Crystal, System, Method, Remark, Result
an O vacancy near the interface of SiO2 on Si(001) (model 2), "1.4 Å into the amorphous SiO2 from interface 1, at a site bonded to 2 Si", DFT-HSE06, one site in one model, "net spin moment, q = 0 0.00 Bohr magnetons; R_min(Si-Si) across the vacancy (charge 0) 2.44 angstrom"
free-standing monolayer h-BN with a ten-atom hole (two fused rings) whose 8 rim atoms each carry one H, in a periodic sheet of 94 atoms, r2SCAN+rVV10, -, total spin magnetic moment 0.00 Bohr magnetons; radius of the widest straight channel through the sheet (to the nuclei) 2.17 Å; out-of-plane buckling 0.24 Å; largest displacement of an atom as the defect relaxes 0.45 Å
interstitial Fe inside the layer in free-standing monolayer 2H-WS2, -, DFT-HSE06, "the same atoms are lower as another defect; may be a broken-symmetry spin state; such sites, shapes and spins missed their lab check", net spin polarization N_↑ − N_↓ in the 0 charge state 0.0 Bohr magnetons
V_O + F near the interface of a-SiO2 on a-InGaZnO4 (model 2), 1.2 Å into the amorphous InGaZnO4 from interface 1, DFT-HSE06, one site in one model, "net spin moment, q = +1 0.00 Bohr magnetons; d(F–Zn), shortest bond of the F atom, q = +1 1.995 angstrom; q_IAO(F), charge state +1 -0.69 e"
extra H atom at an interstitial site near the amorphous Al2O3/amorphous InGaZn4O7 interface, "4.5 Å into the amorphous Al2O3 from interface 1, bonded to 1 O at charge +1, bonded to 2 Al at charge -1", DFT-HSE06, one site in one model, "net spin moment, q = -1 0.00 Bohr magnetons; d(H–Al), shortest bond of the H atom, q = -1 1.695 angstrom; q_IAO(H), charge state -1 -0.28 e"
Zr-for-Se substitution in a freestanding 1T-phase ZrSe2 monolayer, -, DFT-HSE06, "the same atoms are lower as another defect; the spin is unsure; a carrier spreads over the cell; such sites, shapes and spins missed their lab check", net spin polarization N_↑ − N_↓ in the 0 charge state 2 Bohr magnetons
an O vacancy with 2 N in place of 2 O beside it near the interface of amorphous HfO2 on amorphous InGaZn4O7, 0.2 Å into the amorphous HfO2 from interface 1, DFT-HSE06, one site in one model; the defect moves or rebonds away from this site, "net spin moment, q = 0 0.00 Bohr magnetons"
substitutional Sb on the Ga site in freestanding GaTe monolayer, -, DFT-HSE06, "such sites, shapes and spins missed their lab check", "net spin polarization N_↑ − N_↓ in the +2 charge state 0.0 Bohr magnetons; d(Sb–Te) to the nearest neighbour at q = +2 2.77 angstrom; net atomic charge of Sb from Bader analysis, charge state +2 0.36 e; net spin polarization N_↑ − N_↓ in the +1 charge state 1 Bohr magnetons; d(Sb–Ga) to the nearest neighbour at q = +1 2.74 angstrom; net atomic charge of Sb from Bader analysis, charge state +1 0.32 e"
a Si vacancy near the interface of SiO2 on 4H-SiC(11-20), "0.7 Å into the 4H-SiC from interface 2, at a site bonded to 3 C + 1 O", DFT-HSE06, one site in one model; the defect moves or rebonds away from this site, "net spin moment, q = +2 0.00 Bohr magnetons; shortest O-C internuclear distance across the vacancy with the defect in charge state +2 1.34 angstrom"
"O vacancy near the interface between amorphous HfO2 and monolayer WS2, HfO2 on top", "6.1 Å into the amorphous HfO2 from interface 1, at a site bonded to 3 Hf", HSE06+D3(BJ), one site in one model, "net spin moment, q = +1 1 Bohr magnetons; R_min(Hf-Hf) across the vacancy (charge +1) 3.74 angstrom; Hirshfeld spin population of the most spin-polarized atom, Hf, charge state +1 0.34 Bohr magnetons"
interstitial O near the interface of amorphous HfO2 on amorphous InGaZnO4, "1.8 Å into the amorphous HfO2 from interface 1, bonded to 3 Hf at charge +2, bonded to 1 Ga + 2 Hf + 1 In at charge -2", DFT-HSE06, one site in one model; the defect moves or rebonds away from this site, "net spin moment, q = +2 0.00 Bohr magnetons; d(O–Hf), shortest bond of the O atom, q = +2 2.023 angstrom; q_IAO(O), charge state +2 -0.79 e"
interstitial lithium within the layer of free-standing single-layer 2H-MoTe2, -, DFT-HSE06, "the same atoms are lower as another defect; may be a broken-symmetry spin state; such sites, shapes and spins missed their lab check", net spin polarization N_↑ − N_↓ in the -2 charge state 1 Bohr magnetons
near-interface H interstitial at Al2O3 on GaN(0001), "4.6 Å into the amorphous Al2O3 from interface 2, the N face, (000-1), of GaN against Al2O3, bonded to 1 O at charge +1, bonded to 1 Al at charge -1", DFT-HSE06, one site in one model, "net spin moment, q = 0 1 Bohr magnetons; q_IAO(H), charge state 0 0.07 e; Hirshfeld spin population of the most spin-polarized atom, H, charge state 0 0.48 Bohr magnetons"
oxygen vacancy with 2 adjacent Hf replaced by 2 La near the interface between amorphous HfO2 and amorphous In3GaZn2O8, 0.1 Å into the amorphous HfO2 from interface 1, DFT-HSE06, one site in one model, "net spin moment, q = 0 0.00 Bohr magnetons"
Si dangling bond (backed by two Ge and one Si) with Al in place of the Si near the interface of HfO2/SiO2 on Si0.75Ge0.25(001) strained to Si, "0.6 Å into the Si0.75Ge0.25 from interface 4, the lower (001) face of Si0.75Ge0.25 against SiO2", DFT-HSE06, one site in one model; the defect moves or rebonds away from this site, "net spin moment, q = -2 0.00 Bohr magnetons; d(Al–Si), shortest bond of the Al atom, q = -2 2.397 angstrom; q_IAO(Al), charge state -2 -0.12 e"
atomic oxygen adsorbed on suspended monolayer 2H-MoS2 subjected to 2% equibiaxial tension, -, DFT-HSE06, "such sites, shapes and spins missed their lab check", "net spin polarization N_↑ − N_↓ in the 0 charge state 0.0 Bohr magnetons; d(O–S) to the nearest neighbour at q = 0 1.46 angstrom; h_O above the outer atomic plane (q = 0) 1.37 angstrom; net atomic charge of O from Bader analysis, charge state 0 -1.25 e"